## gas-phase abstraction Ni(dmap)2 + OH → Ni(CH3N(CH3)CH2C(CH3)O)(dmap) + H2O, dmap: 1-dimethylamino-2-propoxide
ωB97X-D3(BJ) results
Ni Hirshfeld charge (first product): -0.02 e
O-H bond length in the second product (bond formed by the reaction): 0.96 angstrom
BO_Mayer(O–H) of the new bond in product 2: 1.00
Hirshfeld charge of the oxygen atom in the second product: -0.33 e